DFT results

compound & case & functional & net spin within the atom's Voronoi cell [electrons] & s-projected spin magnetization within the atom's PAW sphere [electrons] & Np↑ − Np↓ in the atom's PAW sphere [electrons] \\
\hline
c-silicon & B_{Si}–Pt_{Si} center, charge 0, spin 1/2, about C3v symmetry, nucleus: Si with 4 Si at 2.35 to 2.37 Å, 6.14 Å from the atom with the most spin, mean of 3 alike & HSE06 & 0.033 & 0.003 & 0.013 \\